Calculations on PtCu5 (C2/m) with AM05 yield a theoretical energy gap of 0.00 eV.
Calculations on InCr3O4Cl4 (Pmm2) with r2SCAN+rVV10 yield a largest on-site spin moment of 2.492 μ_B.
With r²SCAN, we obtain for a phosphorus-for-germanium substitution in Sn2CGe (P-4m2) (1 in 8) (remark: doubtful) a substitution energy of -0.51 eV.
Calculations on a freestanding sheet of TiSSe (P3m1) (3 layers) with PBE+D3(BJ) yield a cleavage energy E_cl of 0.56 J/m².